Simulation summary

Task: estimate the DFT (r2SCAN) result for a carbon-for-oxygen substitution adjacent to a niobium-for-hafnium substitution (C_O–Nb_Hf) in monoclinic HfO2 (defect charge +3, O site with CN = 3, host d(O–Hf) = 2.04–2.14 Å) (remark: such values missed their lab check, which had only other elements).
Answer: initial-state Hf 4f core-level binding energy shift relative to the pristine crystal for an atom 3.1 Å from the defect center 0.93 eV, initial-state Hf 4f core-level binding energy shift relative to the pristine crystal for an atom 3.2 Å from the defect center 0.76 eV, initial-state Hf 4f core-level binding energy shift relative to the pristine crystal for an atom 3.3 Å from the defect center 0.43 eV and initial-state Hf 4f core-level binding energy shift relative to the pristine crystal for an atom 4.2 Å from the defect center 0.58 eV